Calculated properties

formula, case, functional, remark, adsorption energy before reaction (negative if bound) [eV], reaction energy (from the separated reactants to the product) [eV]
Si(100)-(2×1) surface with one NH2 and one H per dimer (all NH2 on the same side of the dimer row), "etch step (*Si)2(*SiH)Si(NH2) + HF(g) → (*Si)2SiF(NH2) + *SiH2 (HF breaking the Si-Si dimer bond), 1.18 nm² cell", r2SCAN+rVV10, not checked against measurements, -0.80, -1.57